First-principles data

hunchunite (Au₂Pb), -1% biaxial strain in the (001) plane | r2SCAN (remark: without LO-TO splitting) | maximum zone-center phonon frequency (no LO-TO splitting): 178 1/cm
TaWSe₅ [C2/c, monoclinic] | PET-OMAD-S (machine-learned potential) (remark: without LO-TO splitting) | maximum zone-center phonon frequency (no LO-TO splitting): 308 1/cm